Task: estimate the PBEsol ΔSCF on HSE06 geometries result for a Hf atom (bonded to 5 O at 2.05 to 2.23 Å and 1 Si at 2.75 Å; 2.0 Å from the defect's centre; 1.2 Å into the monoclinic HfO2 from the interface) at an O vacancy (charge -1; spin moment 1 μB; 0.5 Å into the monoclinic HfO2 from the interface) in a stack of m-HfO2(001) on a-SiO2 (remark: atoms' shifts narrowly missed their lab check; one small model of the interface; the frozen core made Hf's shifts 21% too large in test molecules).
Answer: initial-state part of the Hf 4f shift (relative to the same atom without the defect) -1.03 eV and final-state (screening) part of the Hf 4f shift (relative to the same atom without the defect) -0.64 eV